* ScZrRuCo [P4mm]: DFT-PBEsol (remark: doubtful) net moment 0.04 μB per atom